Calculated properties

At the r2SCAN level, the (11-20) surface of Ti3AlN4 (P3m1) (6.4 Å film) shows a work function of 3.47 eV.